First-principles data

* In₃BSbAs₃ in No. 160: PET-OMat-S (machine-learned potential) bulk elastic modulus 54 GPa